DFT results

We ran r2SCAN on CaMn₂O₄ (Pbcm) and found that its E_form is -2.50 eV atom⁻¹. We ran r2SCAN+U on Ba₂Co(SO₃)₃ (P1̄) and found that its E_form is -2.06 eV atom⁻¹. We ran PBEsol on La₄PdCu₃ (Pmm2) and found that its E_form is -0.28 eV atom⁻¹. When BiSe₂ (C2/m) is calculated with r2SCAN+D4, the E_form is -0.35 eV atom⁻¹. When Tl2GeSe3 (P-1) is calculated with r2SCAN+rVV10, the E_form is -0.43 eV atom⁻¹. We ran r2SCAN on ZrFe₄Al (F4̄3m) and found that its E_form is -0.19 eV atom⁻¹. We ran r2SCAN on MgCu4Sn-type YMgNi₄ and found that its E_form is -0.34 eV atom⁻¹. When Ba₂Al₂O₅ (Pbca) is calculated with HSE06, the E_form is -3.00 eV atom⁻¹.